Calculated properties

According to PBEsol, diffusion of the interstitial H along the coincidence interface of Si-terminated NiSi2(111) with O-terminated α-quartz SiO2(0001) (7:4 supercell match, relative rotation 19.1°, with the strain (2.4% and 2.4%) applied to SiO2) (remark: the same calculation in r2SCAN missed its lab check; an idealized interface; may depend on the cell's width; some host atoms leave their sites in the lowest form) has a segregation energy relative to the same defect in bulk NiSi2 (negative = favourable) of -1.62 eV.